{"formula": "rock-salt NbC", "sg": "Fm-3m", "case": "dilute Fe solute", "xc": "r2SCAN", "enthalpy of solution of Fe substituting for Nb [eV]": 1.71, "heat of solution of iron on the niobium sublattice at the solubility limit [eV]": 1.71, "misfit volume of substitutional iron on the niobium sublattice [Å³]": -2.0, "binding energy E_bind of the Fe–vacancy pair (Fe on the Nb sublattice) [eV]": 0.30}